Computed values

- tetragonal CaMg₃Ag₄ (space group P4/mmm): r2SCAN interband contribution to ε2 at 0.5 eV 63, interband contribution to ε2 at 0.75 eV 43, interband contribution to ε2 at 1 eV 39, interband contribution to ε2 at 1.25 eV 24, interband contribution to ε2 at 1.5 eV 14, interband contribution to ε2 at 2 eV 7.7
- monoclinic PtCuZn₃ (space group C2/c): r2SCAN interband contribution to ε2 at 0.5 eV 91, interband contribution to ε2 at 0.75 eV 60, interband contribution to ε2 at 1 eV 27, interband contribution to ε2 at 1.25 eV 18, interband contribution to ε2 at 1.5 eV 17, interband contribution to ε2 at 2 eV 11
- La4PdGa12 (space group Im-3m): r2SCAN interband contribution to ε2 at 0.5 eV 87, interband contribution to ε2 at 0.75 eV 61, interband contribution to ε2 at 1 eV 47, interband contribution to ε2 at 1.25 eV 44, interband contribution to ε2 at 1.5 eV 38, interband contribution to ε2 at 2 eV 33
- orthorhombic La₃SiN (space group Pnma): r²SCAN+rVV10 interband contribution to ε2 at 3 eV 11, interband contribution to ε2 at 5 eV 7.0
- cubic Mn₂Rh₆B (space group Fm-3m): r2SCAN interband contribution to ε2 at 0.5 eV 166, interband contribution to ε2 at 0.75 eV 92, interband contribution to ε2 at 1 eV 64, interband contribution to ε2 at 1.25 eV 39, interband contribution to ε2 at 1.5 eV 28, interband contribution to ε2 at 2 eV 18
- monoclinic Pd₂PtAu₆ (space group C2/m): r2SCAN interband contribution to ε2 at 0.5 eV 54, interband contribution to ε2 at 0.75 eV 33, interband contribution to ε2 at 1 eV 27, interband contribution to ε2 at 1.25 eV 25, interband contribution to ε2 at 1.5 eV 22, interband contribution to ε2 at 2 eV 16
- Ta7Ir6B8 (space group P6/m): r2SCAN interband contribution to ε2 at 3 eV 21, interband contribution to ε2 at 5 eV 12
- ZnInGa5 (space group P4/mmm): r2SCAN interband contribution to ε2 at 0.5 eV 171, interband contribution to ε2 at 0.75 eV 105, interband contribution to ε2 at 1 eV 93, interband contribution to ε2 at 1.25 eV 70, interband contribution to ε2 at 1.5 eV 53, interband contribution to ε2 at 2 eV 24